{"formula": "trigonal TaSi2C3", "sg": "P3m1", "xc": "DFT (PBEsol)", "DOS near EF (about ±0.2 eV) [states/eV per atom]": 0.397, "modulus of rigidity (Hill average) [GPa]": 100.6, "Young's modulus (Voigt–Reuss–Hill average) [GPa]": 260.9, "C11 [GPa]": 415.1, "C12 [GPa]": 124.2, "C13 [GPa]": 102.4}
{"formula": "hexagonal AuLuGe", "sg": "P63mc", "xc": "WC", "remark": "doubtful", "DOS near EF (about ±0.2 eV) [states/eV per atom]": 0.133}
{"formula": "tetragonal Al2Ge", "sg": "I4/mcm", "xc": "DFT (PBEsol)", "DOS near EF (about ±0.2 eV) [states/eV per atom]": 0.387, "directionally averaged bare plasma frequency [eV]": 8.604, "unscreened plasma energy in the basal plane [eV]": 8.358, "Drude ħω_p (c-axis component) [eV]": 9.075, "directionally averaged resistivity–mean free path product [10⁻¹⁶ Ω m²]": 7.834, "resistivity–mean free path product in the basal plane [10⁻¹⁶ Ω m²]": 8.304}
{"formula": "rhombohedral RhRu", "sg": "R-3m", "xc": "DFT (PBE)", "DOS near EF (about ±0.2 eV) [states/eV per atom]": 0.999, "average Fermi velocity [10⁵ m/s]": 6.238, "directionally averaged bare plasma frequency [eV]": 9.343, "unscreened plasma energy in the basal plane [eV]": 9.596, "Drude ħω_p (c-axis component) [eV]": 8.815, "directionally averaged resistivity–mean free path product [10⁻¹⁶ Ω m²]": 4.096}